DFT results

c-silicon, point defect S_Si, charge +1, spin 1/2, about C3v symmetry, nucleus: Si with 3 Si at 2.35 Å and 1 S at 2.45 Å, with the most spin, mean of 3 alike by DFT-HSE06 (remark: the isotropic part lacks core polarization) → principal ²⁹Si hyperfine value (smallest in size) -15.0 MHz, principal ²⁹Si hyperfine value (middle in size) -15.0 MHz, principal ²⁹Si hyperfine value (largest in size) -52.4 MHz